Computed values

InGaZnO₄ with an amorphous structure, O atom (neighbours Ga at 2.03 Å (which has 5 O), Ga at 2.07 Å (5 O), In at 2.08 Å (5 O), In at 2.20 Å (6 O); 2.53 Å from the defect) at an O vacancy holding two H (charge +1; as two H on metals; the missing O was bonded to 3 In and 1 Zn; nearest metals Zn at 1.7 Å, In at 2.3 Å, In at 2.3 Å, In at 2.5 Å and Zn at 3.0 Å) / r2SCAN meta-GGA (remark: a learned potential made the glass; the structure isn't a minimum in HSE06; this form is never the stable one in HSE06) / integrated s spin density within the atom's PAW sphere: 0.002 electrons / p-orbital spin population in the atom's PAW sphere: 0.054 electrons
amorphous phase of In-Ga-Zn-O with 1:1:2 cation stoichiometry, Zn atom (neighbours O at 1.90, 1.99, 2.02 and 2.31 Å; nearest metal Zn at 2.87 Å; 2.35 Å from the defect) at interstitial H (charge 0; as H on metal; nearest metals Zn at 1.7 Å, In at 2.2 Å, Zn at 2.4 Å, Zn at 2.6 Å and Zn at 3.2 Å) / r2SCAN meta-GGA (remark: a learned potential made the glass; the structure isn't a minimum in HSE06; this form is never the stable one in HSE06) / integrated s spin density within the atom's PAW sphere: -0.002 electrons / p-orbital spin population in the atom's PAW sphere: -0.001 electrons / spin-up minus spin-down d occupation in the atom's PAW sphere: 0.005 electrons
amorphous phase of In-Ga-Zn-O with 2:2:1 cation stoichiometry, O atom (neighbours Ga at 1.90 Å (which has 4 O), In at 2.13 Å (4 O), Ga at 2.19 Å (5 O), In at 2.37 Å (6 O); 2.39 Å from the defect) at interstitial H (charge 0; as H on metal; nearest metals In at 2.3 Å, Ga at 2.3 Å, In at 2.4 Å, Ga at 2.4 Å and Ga at 2.9 Å) / LAK on r2SCAN geometries (remark: a learned potential made the glass; this form is never the stable one in HSE06) / integrated s spin density within the atom's PAW sphere: 0.003 electrons / p-orbital spin population in the atom's PAW sphere: 0.073 electrons
non-crystalline In-Zn oxide of metal composition In:Zn = 1:3, O atom (neighbours Zn at 1.88 Å (which has 4 O), Zn at 2.04 Å (4 O), In at 2.24 Å (6 O), In at 2.25 Å (5 O); 2.37 Å from the defect) at interstitial H (charge 0; as H on metal; nearest metals Zn at 1.8 Å, Zn at 2.0 Å, In at 2.3 Å, In at 3.0 Å and Zn at 3.1 Å) / HSE06 on r2SCAN geometries (remark: a learned potential made the glass; the structure isn't a minimum in HSE06; this form is never the stable one in HSE06) / integrated s spin density within the atom's PAW sphere: 0.004 electrons / p-orbital spin population in the atom's PAW sphere: 0.068 electrons
Ga₂O₃ with an amorphous structure, Ga atom (neighbours O at 1.85, 1.88, 1.91, 1.95 and 2.03 Å; nearest metal Ga at 2.85 Å; 5.25 Å from the defect) at an O vacancy holding one H (charge 0; as H on metal; the missing O was bonded to 3 Ga; nearest metals Ga at 1.8 Å, Ga at 2.2 Å, Ga at 2.2 Å, Ga at 3.0 Å and Ga at 3.2 Å) / LAK on r2SCAN geometries (remark: a learned potential made the glass; this form is never the stable one in HSE06) / integrated s spin density within the atom's PAW sphere: 0.003 electrons / p-orbital spin population in the atom's PAW sphere: 0.002 electrons / spin-up minus spin-down d occupation in the atom's PAW sphere: 0.001 electrons